Computed values

Compound & Symmetry & System & Theory & Electron effective mass m* [mₑ] \\
\hline
SnMg$_{4}$SiO$_{8}$ & P3m1, trigonal & uniaxial strain ε = +0.5% along [0001] & revTPSS & 0.41 \\